LAK on r²SCAN geometries run on amorphous InGaZnO4, O atom (bonded to 3 In and 1 Zn; 2.52 Å from the defect) at interstitial H (charge -1; as H on metal; nearest metals In at 1.8 Å, In at 2.0 Å, Ga at 2.7 Å, Zn at 2.7 Å and Zn at 3.0 Å) (remark: such values missed their lab check; a learned potential made the glass; usually not the lowest form at this charge; includes a lasting rearrangement of the glass) finished: ¹⁷O quadrupole coupling C_Q (eQV_zz/h) = -2.35 MHz